First-principles data

compound; case; functional; remark; Co 3d character of the excess-electron orbital in the relaxed anion [%]; N 2p character of the excess-electron orbital in the relaxed anion [%]; O 2p character of the excess-electron orbital in the relaxed anion [%]; C 2p character of the excess-electron orbital in the relaxed anion [%]; C 2s character of the excess-electron orbital in the relaxed anion [%]
gaseous Co(CO)3(NO); name: tricarbonyl(nitrosyl)cobalt; ωB97M-V//ωB97X-D3(BJ); spin-contaminated; 48; 18; 13; 12; 5